First-principles data

Within r2SCAN+rVV10, TiN (100) surface, bare before adsorption, with 16.8 × 10¹⁴ H atoms/cm² adsorbed (0.71 nm² cell) (remark: a rebuilt layer, which a real surface needn't reach; from a provisional projection) is found to have a mean ICOHP of the intact back bonds to Ti before the modification (lifted surface N bonded to 3 H of the added atoms) of -3.38 eV and a mean ICOHP of the intact back bonds to Ti after the modification (lifted surface N bonded to 3 H of the added atoms) of -2.80 eV.